DFT results

At the LAK ΔSCF on r2SCAN geometries level, a Ga atom (with a share of the trapped electrons; neighbours O at 1.96, 2.04, 2.10 and 2.20 Å; nearest metal In at 2.74 Å; 3.24 Å from the defect) at interstitial H (charge -1; as a hydroxyl; nearest metals Ga at 2.5 Å, Ga at 2.7 Å, In at 2.8 Å, Ga at 3.2 Å and Zn at 3.2 Å) in amorphous-phase InGaZnO4 (remark: not checked against measurements; a learned potential made the glass; it may ionize in a larger cell; metals trap two of the electrons, and in HSE06 such forms are almost never as stable as charge +1; includes a lasting rearrangement of the glass; without the cell's charged background, about 0.2 eV higher per unit of positive charge) shows a core-electron binding energy shift ΔCEBE of Ga 2p from the Ga mean in the defect-free film of -0.51 eV.